Calculated properties

At the rev-vdW-DF2 level, the reaction Al(N(CH3)2)(C2H5)2* → Al(C2H5)2* + N(CH3)2* on Al-terminated Al3Ta(110) (remark: this method missed its lab check) shows an activation barrier relative to the adsorbed reactant of 0.81 eV and a saddle-point energy with respect to the gaseous reactant of -1.29 eV.

According to optB88-vdW//rev-vdW-DF2, the cleavage of chain-like *C6 into 2 *CCC on the (111) facet of Rh (chain-C6: a chain of bare carbon atoms) (remark: the same calculation in rev-vdW-DF2 missed its lab check; the surface itself rearranges) has an activation barrier relative to the adsorbed reactant of 1.65 eV.

At the rev-vdW-DF2 level, the reaction Hf(NH2)I4* → Hf(HI)(NH)I3* on Hf/N-terminated HfN(100) (remark: this method missed its lab check; the program warned about an electronic state) shows an activation barrier relative to the adsorbed reactant of 1.57 eV.

According to RPBE//rev-vdW-DF2, the surface reaction CH3NH_ads → CH2NH_ads + H_ads on single-crystal Ru(10-15) has an activation barrier relative to the adsorbed reactant of 0.65 eV.

According to r²SCAN+rVV10//rev-vdW-DF2, the reaction SiH3F* → SiH3* + F* on Si-terminated Mo5Si3(110) (remark: the same calculation in rev-vdW-DF2 missed its lab check; it probably has a faster way to split) has an activation barrier relative to the adsorbed reactant of 1.32 eV and a saddle-point energy with respect to the gaseous reactant of -0.09 eV.

According to r²SCAN+rVV10//rev-vdW-DF2, the reaction Al(CH3CH(CH2)CH3)I2* → AlI2* + CH3CH(CH2)CH3* on Al-terminated θ-CuAl2(001) (remark: the same calculation in rev-vdW-DF2 missed its lab check) has an activation barrier relative to the adsorbed reactant of 0.71 eV and a saddle-point energy with respect to the gaseous reactant of -1.36 eV.

At the r²SCAN+rVV10//rev-vdW-DF2 level, the reaction TiF4* → TiF3* + F* on Al-terminated Al3Ti(110) (remark: the same calculation in rev-vdW-DF2 missed its lab check) shows an activation barrier relative to the adsorbed reactant of 1.17 eV and a saddle-point energy with respect to the gaseous reactant of -1.52 eV.

At the rev-vdW-DF2 level, MoOCl4(ads) → MoCl4(ads) + O(ads) on Mo(110) at an O precoverage of 10.7 nm⁻² (simulation cell of 1.12 nm² in the surface plane) (remark: this method missed its lab check on clean surfaces' barriers; the layer rearranges into a higher form than its reference, and a lower one may exist; a pose with a barely broken bond is lower; an adsorbed state may be short-lived; it may split as it lands; the layer has a lower arrangement that the search missed; the barrier may be far too high, as the path may not begin at the reactant's lowest pose) shows an activation barrier relative to the adsorbed reactant of 0.88 eV.

According to optB88-vdW//rev-vdW-DF2, the reaction Nb(CH3)3Cl* → Nb(CH3)3* + Cl* on Si-terminated NbSi2(10-12) (remark: the same calculation in rev-vdW-DF2 missed its lab check; the barrier may be far too high, as the path may not begin at the reactant's lowest pose) has an activation barrier relative to the adsorbed reactant of 0.28 eV.

According to r²SCAN+rVV10//rev-vdW-DF2, the surface reaction SiH2Cl2_ads → SiH2Cl_ads + Cl_ads on single-crystal Cu(111) (remark: the same calculation in rev-vdW-DF2 missed its lab check) has an activation barrier relative to the adsorbed reactant of 0.42 eV and a saddle-point energy with respect to the gaseous reactant of -0.44 eV.

According to optB88-vdW//rev-vdW-DF2, the reaction cyclo[C(CCH2)CCHCHCH]* → cyclo[C(CCH)CCHCHCH]* + H* on Ni/Si-terminated NiSi(111) (remark: the same calculation in rev-vdW-DF2 missed its lab check) has an activation barrier relative to the adsorbed reactant of 1.10 eV.

At the rev-vdW-DF2 level, the reaction cyclo[C(CH2CH3)(SiCl3)CHCHCHCH]* → (EtCp)* + SiCl3* on Ni-terminated δ-Ni2Si(100) (axes b < a < c) (remark: this method missed its lab check; only an estimate, as no saddle converged) shows an activation barrier relative to the adsorbed reactant of 1.69 eV and a saddle-point energy with respect to the gaseous reactant of -0.34 eV.

At the optB88-vdW//rev-vdW-DF2 level, SiFN(CH3)2(ads) → N(CH3)2(ads) + SiF(ads) on Mo3Si(110) with Si termination (remark: the same calculation in rev-vdW-DF2 missed its lab check) shows an activation barrier relative to the adsorbed reactant of 0.87 eV.

At the RPBE//rev-vdW-DF2 level, the reaction Mo(N(CH3)2)3(NH)* → Mo(N(CH3)2)3N* + H* on Mo/N-terminated β-Mo2N(001) shows an activation barrier relative to the adsorbed reactant of 0.87 eV.

At the optB88-vdW//rev-vdW-DF2 level, CH3CH(CH3)NCHCH3* → CH3CH(CH3)NCCH3* + H* on the Si-terminated CoSi2(111) surface (remark: the same calculation in rev-vdW-DF2 missed its lab check; the barrier may be too low, as DFT didn't follow the whole path) shows an activation barrier relative to the adsorbed reactant of 0.61 eV and a saddle-point energy with respect to the gaseous reactant of -0.67 eV.

At the optB88-vdW//rev-vdW-DF2 level, the dissociation of Al(Me-amd)I* into Al(Me-amd)* and I* on Al/Sc-terminated Al3Sc(111) (Me-amd: N,N'-dimethylacetamidinate) (remark: the same calculation in rev-vdW-DF2 missed its lab check) shows an activation barrier relative to the adsorbed reactant of 0.17 eV.